{"compound": "Al(CH3)3(ads) on RuAl(100) (Al-term., 6.5 CH3/nm² preadsorbed)", "system": "1.07 nm² surface supercell", "method": "RPBE//rev-vdW-DF2", "remark": "the same calculation in rev-vdW-DF2 missed its lab check on clean surfaces", "adsorption energy E_ads (negative = bound) [eV]": 0.53}